Calculated properties

Q: What does ωB97X-D3(BJ) give for the transition state of the gas-phase protolysis MoOCl3 + HCOOH → MoO(HCOO)Cl2 + HCl (doublet path)?
A: The length of the forming H–Cl bond is 1.35 angstrom and the Mayer bond order of the incipient H···Cl bond is 0.79.

Task: estimate the ωB97X-V result for the gas-phase complex formed between ReCl5 and CH3CH(CH3)OH before protolysis releases HCl and leaves Re(CH3CH(CH3)O)Cl4 (spin multiplicity 3).
Answer: d(H–Cl) for the bond formed by the reaction 2.56 angstrom and H-Cl Mayer bond order (bond formed by the reaction) 0.03